DFT results

At the r2SCAN+D3(BJ) level, NbNO2F6 (C2/m) (at 1.5 GPa) shows a density of 3.394 g/cm³ and a shortest distance from F to its first shell of neighbours of 1.894 Å. According to PBEsol, CoNiZnO$_4$ (cobalt nickel zinc oxide) (Imma, No. 74) has a density of 6.162 g/cm³, a mean distance to the nearest neighbour of 1.899 Å, a lattice constant a of 5.662 Å, a lattice constant b of 5.693 Å, a lattice constant c of 8.260 Å and a mean distance from the Ni site to its 6 nearest neighbours of 1.950 Å. At the HSE06 level, Cd$_3$ZnSeTe$_3$ (Amm2, No. 38) shows a density of 5.600 g/cm³, a mean distance to the nearest neighbour of 2.667 Å, a lattice constant a of 4.484 Å, a lattice constant b of 8.986 Å, a lattice constant c of 12.72 Å and a mean distance from the Zn site to its 4 nearest neighbours of 2.670 Å. According to r2SCAN, Ag$_2$InGaSe$_4$ (silver indium gallium selenide) (P-3m1, No. 164) has a density of 5.761 g/cm³, a mean distance to the nearest neighbour of 2.516 Å, a lattice constant a of 3.911 Å, a lattice constant c of 15.58 Å and a mean distance from the Se site to its 4 nearest neighbours of 2.622 Å.